Computed values

| Formula | Space group | Case | Method | Remark | Result |
|---|---|---|---|---|---|
| Ge1 N4 Si1 Sn1 | Cm | - | r2SCAN+rVV10 | doubtful: it includes the strain energy of another functional's geometry | formation energy per atom -0.3 eV atom⁻¹ |
| α-quartz silicon(IV) oxide | - | nitrogen-for-oxygen substitution, sublattice concentration 1/18 | LAK | - | total magnetic moment per cell 1 Bohr magnetons; maximum local spin moment 0.592 Bohr magnetons |